Simulation summary

ωB97X-D3(BJ) predicts that the homogeneous gas reaction in which CuI and Al(CH3)2Cl swap ligands to yield CuCl and Al(CH3)2I has a Cu-Cl distance (new bond in the first product) of 2.08 Å, a Cu-Cl Mayer bond order (new bond in the first product) of 0.94, a Hirshfeld charge on the Cu in the first product of 0.42 e, a Al-I distance (new bond in the second product) of 2.47 Å, a Al-I Mayer bond order (new bond in the second product) of 1.13 and a Hirshfeld charge on the Al in the second product of 0.53 e.